Calculated properties

| Formula | System | Functional | Remark | Result |
|---|---|---|---|---|
| amorphous In-Ga-Zn oxide (In:Ga:Zn = 1:1:4) | O atom (bonded to 1 In and 3 Zn; 3.84 Å from the defect) at an O vacancy holding one H (charge +1; as H on metal; the missing O was bonded to 1 In and 3 Zn; nearest metals Zn at 1.9 Å, Zn at 1.9 Å, Zn at 1.9 Å, In at 2.4 Å and Zn at 3.4 Å) | r²SCAN | not checked against measurements; a learned potential made the glass; without the cell's charged background, about 0.2 eV higher per unit of positive charge; with the core hole its sign may differ | initial-state O 1s binding energy relative to the average for oxygen in the defect-free film -0.27 eV; ΔEB(O 1s, initial state) with respect to the same site in the defect-free cell -0.07 eV |
| supported W_3 cluster on surface-fluorinated α-Al2O3(0001) carrying 15.3 bridge-bonded F atoms/nm² | unreacted on the surface | r2SCAN+rVV10 | this method missed its lab check; the flat form isn't level | energy of the heaped or upright form less the flat-lying form 0.00 eV |
| disordered RuO2 layer on Ru(0001), with 3.8 OH per nm² (a model of ruthenium's native oxide) | reaction O-H* + TiCl4 → O-TiCl3* + HCl, 1.57 nm² cell | RPBE//r2SCAN+rVV10 | not checked against measurements; its electronic state is in doubt; one patch of a glass that a learned potential made; other bonds change too | product desorption energy -0.12 eV |
| product complex for the gas-phase protonolysis reaction MoF6 + N2H4 → Mo(NH2NH)F5 + HF | calculated as a singlet | r2SCAN-D4//ωB97X-D3(BJ) | not checked against measurements | H_rel (298 K, separated reactants as zero) -66.3 kJ/mol |
| amorphous 5:1:6 indium-gallium-zinc oxide | In atom (bonded to 4 O; to 5 O without the defect; 2.40 Å from the defect) at an O vacancy (charge 0; the missing O was bonded to 1 In, 1 Ga and 1 Zn; nearest metals Ga at 1.5 Å, Zn at 1.7 Å, In at 2.4 Å, Zn at 3.2 Å and In at 3.7 Å) | LAK on r2SCAN geometries | such values missed their lab check, which had only other elements; a learned potential made the glass | ¹¹⁵In C_Q -279 MHz |
| NF3 on dried a-SiO2, free OH density 1.4 × 10¹⁴ cm⁻², with strained, exposed Si | molecular adsorbate, areal density 0.69 nm⁻² | ωB97M-V//r2SCAN+rVV10 | the same calculation in r2SCAN+rVV10 missed its lab check; one small patch, and a learned potential made the glass; the surface is metastable, as it has a lower form; at best metastable, as a reacted form is lower in r2SCAN+rVV10 | E_slab+ads − E_slab − E_ads,free -0.34 eV |
| the reaction SiCl2SiCl3* → SiCl3* + SiCl2* on Si-terminated TiSi(210) (axes b < c < a) | - | harmonic transition-state theory on rev-vdW-DF2 | this method missed its lab check on barriers; an earlier saddle may be higher | log10(kf/s⁻¹) at 200 °C 6.8; log10(kf/s⁻¹) at 300 °C 7.8; log10(kf/s⁻¹) at 400 °C 8.5; log10(k_rev/s⁻¹) at 300 °C, per site at unit coverages 2.4 |
| amorphous InGaZnO4 of low density (5.24 g/cm³) | O atom (neighbours Ga at 1.83 Å (which has 4 O), Ga at 1.83 Å (4 O), Zn at 2.03 Å (4 O)), defect-free, quenched sample 4, 1 eV broadening, energy scale calibrated to ZnO's measured peak | r2SCAN with half a core hole | not checked against measurements; a learned potential made the glass | absolute height of the 1st of 2 peaks in the oxygen K-edge absorption spectrum 1.20 Mb; cross section at the 2nd of 2 maxima in the O K-edge NEXAFS 1.04 Mb |